{"compound": "gallium monoselenide (GaSe)", "space_group": "No. 187", "system": "Ir substituting for Se (IrSe) (site 2 of 2), 25% Ir", "method": "DD-PBE0", "remark": "doubtful", "largest spin moment on one atom [μB]": 0.758}
{"compound": "Pb7SSe5Te", "space_group": "No. 8", "system": "neutral vacancy on the Se sublattice (VSe) (site 2 of 5), 42-atom cell", "method": "r2SCANh", "calculated widest gap near the Fermi level [eV]": 0.987, "calculated gap between filled and empty levels [eV]": 0.987}
{"compound": "Ta2NbAsP2", "space_group": "Amm2", "system": "(010) surface, 10.0 Å film", "method": "r²SCAN", "surface energy [J/m2]": 2.65}
{"compound": "HfCu2Sr2Se5(010) surface", "space_group": "No. 12", "system": "8.0 Å film", "method": "optPBE-vdW", "electron affinity [eV]": 3.46}
{"compound": "Al6GaP4As3", "space_group": "No. 160", "system": "neutral H interstitial defect (H_i), 42-atom cell", "method": "r²SCAN", "largest shift of a host atom [Å]": 0.841}
{"compound": "Ca5Zn2Al", "space_group": "Fmmm", "system": "neutral Al-on-Zn antisite, 32-atom cell", "method": "vdW-DF3-opt2", "density of states within about 0.4 eV of the Fermi level [states/eV per atom]": 0.896}
{"compound": "HfAu3NaTe4", "space_group": "No. 215", "method": "r²SCAN", "lattice constant a [Å]": 6.534}
{"compound": "Pt3Pd5W", "space_group": "No. 44", "method": "PET-OMAD-S (machine-learned potential)", "transverse speed of sound in a polycrystal [km/s]": 2.233, "elastic Debye temperature [K]": 304.9}
{"compound": "AlK2F6", "system": "thin (10-10)-oriented layer, about 10 Å thick (on the ordered crystal's own axes), with Cs for the outermost K", "method": "PBEsol", "calculated band gap [eV]": 0.00}
{"compound": "In8N5P3", "space_group": "No. 6", "system": "Pb substituting for In (PbIn) (site 5 of 8), 1 in 16", "method": "PBEsol", "density of states within about 0.4 eV of the Fermi level [states/eV per atom]": 0.131}
{"compound": "CuPd2Sc3(10-10) surface", "space_group": "No. 164", "system": "4.0 Å film", "method": "r2SCAN+SOC", "work function [eV]": 3.13}
{"compound": "Al6VNb", "space_group": "No. 123", "system": "Ti substituting for vanadium (Ti_V), 1 in 4", "method": "r²SCAN", "lattice constant a [Å]": 3.801, "lattice constant c [Å]": 8.453, "mean distance from the doped site to its 12 nearest neighbours [Å]": 2.781, "change in volume per atom [%]": 0.977}